Computed values

Calculations on the (001) surface of HfSe$_2$ (P2$_1$/c, no. 14) (12.9 Å thick) with DFT-PBE (remark: doubtful: it includes the strain energy of another functional's geometry) yield a surface energy of 0.59 J/m2.
Calculations on the (110) surface of MnFeNi (I4mm, no. 107) (3.4 Å thick) with MACE-MPA-0 (machine-learned potential) yield a surface energy of 2.00 J/m2.
Calculations on the (100) surface of WMo$_5$ (P2/m, no. 10) (10.9 Å thick) with EAM (force field) yield a surface energy of 2.83 J/m2.
Calculations on the (110) surface of HfTiSi$_4$ (F222, no. 22) (4.3 Å thick) with DFT-r2SCAN yield a surface energy of 1.92 J/m2.
Calculations on the (11$\bar{2}$0) surface of PbSnSeTe (R3m, no. 160) (8.9 Å thick) with DFT (LDA) (remark: doubtful: it includes the strain energy of another functional's geometry) yield a surface energy of 0.45 J/m2.
With DFT-r2SCAN, we obtain for the (110) surface of ScHfCu$_2$ (P4/mmm, no. 123) (11.3 Å thick) a surface energy of 1.65 J/m2.
With SevenNet-l3i5 (machine-learned potential), we obtain for the (10$\bar{1}$0) surface of RhPt (R$\bar{3}$m, no. 166) (5.5 Å thick) a surface energy of 1.36 J/m2.
With DFT-PBE, we obtain for the (11$\bar{2}$0) surface of MgCdTe$_2$ (R3m, no. 160) (7.0 Å thick) a surface energy of 0.28 J/m2.
With DFT-r2SCAN, we obtain for the (111) surface of vacancy-ordered double perovskite Rb$_2$SnBr$_6$ (18.4 Å thick) a surface energy of 0.08 J/m2.
Calculations on the (11$\bar{2}$0) surface of PbSiGe$_2$ (R3m, no. 160) (6.3 Å thick) with RPBE (remark: doubtful: it includes the strain energy of another functional's geometry) yield a surface energy of 0.35 J/m2.
Calculations on the (10-10) surface of K2TiF6 (P-3m1) (9.9 Å film) with DFT-PBEsol yield a surface energy of 0.19 J/m2.
Calculations on the (110) surface of ScGa (Pm$\bar{3}$m, no. 221) (4.7 Å thick) with DFT (LDA) (remark: doubtful: it includes the strain energy of another functional's geometry) yield a surface energy of 1.45 J/m2.
With MS2, we obtain for the (010) surface of TiPdSi$_2$ (Pmc2$_1$, no. 26) (9.5 Å thick) (remark: doubtful: it includes the strain energy of another functional's geometry) a surface energy of 1.48 J/m2.
Calculations on the (001) surface of rock-salt BaSe (6.7 Å thick) with PBE+D3 (remark: doubtful: it includes the strain energy of another functional's geometry) yield a surface energy of 0.39 J/m2.
Calculations on the (110) surface of HfZrC$_2$ (P4/mmm, no. 123) (9.3 Å thick) with DFT-PBEsol yield a surface energy of 1.91 J/m2.
With r2SCAN+rVV10, we obtain for the (11$\bar{2}$0) surface of PbSnSTe (R3m, no. 160) (8.6 Å thick) (remark: doubtful: it includes the strain energy of another functional's geometry) a surface energy of 0.36 J/m2.